Calculated properties

optB88-vdW//rev-vdW-DF2 gives the reaction Ru(tmm)(CO)3* → Ru(CH2C(CH)CH2)(CO)3* + H* on Ru(10-11) (tmm: trimethylenemethane) (remark: the same calculation in rev-vdW-DF2 missed its lab check) an activation barrier from the adsorbed reactant of 0.63 eV and an energy of the transition state relative to the gas-phase reactant of -3.37 eV. optB88-vdW//rev-vdW-DF2 gives MoO2(C2H5)Cl(ads) → MoO2Cl(ads) + C2H5(ads) on Mo(110) (remark: the same calculation in rev-vdW-DF2 missed its lab check; the barrier may be too low, as DFT didn't follow the whole path; an earlier saddle may be higher) an activation barrier from the adsorbed reactant of 0.35 eV. optB88-vdW//rev-vdW-DF2 predicts that the loss of one H atom from adsorbed CHCHC to the Rh(111) surface, leaving CCHC* and H*, at an oxygen precoverage of 7.9 atoms per nm² (periodic surface cell of 1.01 square nanometres) (remark: the same calculation in rev-vdW-DF2 missed its lab check on clean surfaces' barriers; the layer rearranges into a higher form than its reference, and a lower one may exist; the search may have missed a lower arrangement of the layer) has an activation barrier from the adsorbed reactant of 1.10 eV, a reverse activation barrier from the separately adsorbed products of 0.34 eV and an energy of the transition state less that on the clean surface, both relative to the gas of 1.95 eV.